Simulation summary

Task: estimate the LAK result for Pb4Sb2O (I4/mmm, #139) (remark: doubtful).
Answer: density of states within about 0.2 eV of the Fermi level 0.062 states/eV per atom

Q: What does LDA give for SiPb (P63mc, #186) (pressure: 2 GPa)?
A: The density of states within about 0.2 eV of the Fermi level is 0.072 states/eV per atom.

Q: What does PBEsol give for Cd2OTe (P3m1, #156)?
A: The density of states within about 0.2 eV of the Fermi level is 0.253 states/eV per atom and the mean Fermi velocity is 3.656 10⁵ m/s.

Task: estimate the WC result for rock-salt InN (Fm-3m).
Answer: density of states within about 0.2 eV of the Fermi level 0.021 states/eV per atom, shear modulus (Hill average) 104.9 GPa, Young's modulus (Hill average) 263.6 GPa, elastic constant C11 288.7 GPa, elastic constant C12 126.2 GPa and elastic constant C44 124.4 GPa

Task: estimate the r²SCAN result for TaCr2MoN4 (Pmm2).
Answer: density of states within about 0.2 eV of the Fermi level 0.473 states/eV per atom

Q: What does rev-vdW-DF2 give for GeGa2Se4 (R-3m, #166)?
A: The density of states within about 0.2 eV of the Fermi level is 0.200 states/eV per atom.

Task: estimate the r²SCAN result for MnCoAlSi (F-43m, #216) (uniaxially strained by +0.75% along [111]) (remark: doubtful).
Answer: density of states within about 0.2 eV of the Fermi level 0.618 states/eV per atom

Q: What does PBEsol give for AlInAu2Sb4 (P222, #16) (lattice fixed to that of AlInGa2Sb4)?
A: The density of states within about 0.2 eV of the Fermi level is 0.515 states/eV per atom.

Q: What does PBEsol give for RuCoPdNi (Pmmm, #47) (under biaxial strain of +3% in the (001) plane, other dimensions fixed)?
A: The density of states within about 0.2 eV of the Fermi level is 1.311 states/eV per atom, the spin polarisation near the Fermi level is -28.68 % and the largest spin moment on one atom is 1.973 μB.

Task: estimate the PBE result for rock-salt tantalum(IV) carbide.
Answer: density of states within about 0.2 eV of the Fermi level 0.315 states/eV per atom, mean Fermi velocity 9.683 10⁵ m/s, shear modulus (Hill average) 215.7 GPa, Young's modulus (Hill average) 530.0 GPa, elastic constant C11 713.5 GPa and elastic constant C12 131.2 GPa
As measured, it has a shear modulus of 221 GPa, a Young's modulus of 560 GPa, a C11 of 595 GPa (B1, single crystal, ultrasonics) and a C12 of 150 GPa (B1, single crystal, neutron data).

Q: What does PBE give for orthorhombic platinum monosilicide (+2% [100] uniaxial strain, lateral dimensions fixed)?
A: The density of states within about 0.2 eV of the Fermi level is 0.240 states/eV per atom.

Q: What does PBEsol give for ordered NiSi0.25Ge0.75 (Pm, #6) ((100)-plane biaxial strain: -0.8%)?
A: The density of states within about 0.2 eV of the Fermi level is 0.262 states/eV per atom, the energy relative to the unstrained cell is 1.388 meV/atom and the mean in-plane stress, positive in tension is -1.933 GPa.

Task: estimate the LDA (VWN) result for FeNi2Ge (P4/mmm, #123) ((001)-plane biaxial strain: +1%) (remark: not the ground state).
Answer: density of states within about 0.2 eV of the Fermi level 0.874 states/eV per atom, mean Fermi velocity 1.835 10⁵ m/s, spin polarisation near the Fermi level -70.54 % and largest spin moment on one atom 2.002 μB

Task: estimate the LDA result for ZrNb (Cmmm, #65).
Answer: density of states within about 0.2 eV of the Fermi level 1.679 states/eV per atom and mean Fermi velocity 4.363 10⁵ m/s

Q: What does PBEsol give for Ti5Al2C3 MAX phase (uniaxially strained by +2% along [1-100])?
A: The density of states within about 0.2 eV of the Fermi level is 0.311 states/eV per atom, the energy relative to the unstrained cell is 4.948 meV/atom and the uniaxial stress, positive in tension is 6.194 GPa.

Task: estimate the rSCAN result for SnHgSeTe (Pmm2, #25) (+4.5% [010] uniaxial strain, lateral dimensions fixed).
Answer: density of states within about 0.2 eV of the Fermi level 0.182 states/eV per atom, mean Fermi velocity 6.340 10⁵ m/s, energy relative to the unstrained cell 15.19 meV/atom and uniaxial stress, positive in tension 3.352 GPa

Task: estimate the r²SCAN+D3(BJ) result for Cu2ZnSnO4 (P4mm, #99).
Answer: density of states within about 0.2 eV of the Fermi level 0.263 states/eV per atom

Task: estimate the PBE result for ordered Hf0.25Ti0.75Si (Pm, #6) ((001)-plane biaxial strain: +0.75%).
Answer: density of states within about 0.2 eV of the Fermi level 0.305 states/eV per atom, energy relative to the unstrained cell 1.331 meV/atom and mean in-plane stress, positive in tension 2.025 GPa

Task: estimate the PBE result for γ'-molybdenum monocarbide (P63/mmc, #194).
Answer: density of states within about 0.2 eV of the Fermi level 0.339 states/eV per atom

Task: estimate the RPBE result for CoAl3 (P4/mmm, #123) (+2.4% [100] uniaxial strain, lateral dimensions fixed).
Answer: density of states within about 0.2 eV of the Fermi level 0.497 states/eV per atom, mean Fermi velocity 5.463 10⁵ m/s, energy relative to the unstrained cell 5.291 meV/atom and uniaxial stress, positive in tension 4.363 GPa

Task: estimate the PBE result for Mn2NiAgAl4 (Pmmm, #47).
Answer: density of states within about 0.2 eV of the Fermi level 0.391 states/eV per atom, spin polarisation near the Fermi level -17.95 % and largest spin moment on one atom 2.231 μB

Q: What does PBEsol give for RuPtS4 (Cmmm)?
A: The density of states within about 0.2 eV of the Fermi level is 0.888 states/eV per atom.

Q: What does revPBE give for BaCu (Pm-3m, #221)?
A: The density of states within about 0.2 eV of the Fermi level is 0.922 states/eV per atom and the mean Fermi velocity is 5.350 10⁵ m/s.

Q: What does PBE give for a 2D sheet of Mo2Nb2Se3Te5?
A: The density of states within about 0.2 eV of the Fermi level is 0.441 states/eV per atom.